| Compound | Case | Method | Shortest bond length from Ru to ammonia [Å] | Longest bond length from Ru to ammonia [Å] | Ru–O(hydroxide) bond distance [Å] | Distance from Ru to the nearest coordinated water oxygen [Å] | Greatest ruthenium–oxygen bond length to an aqua ligand [Å] |
|---|---|---|---|---|---|---|---|
| aqueous [Ru(NH3)3(OH)(H2O)2]²⁺ | octahedral, doublet | B3LYP-D4/C-PCM with no outer waters | 2.083 | 2.124 | 1.927 | 2.127 | 2.159 |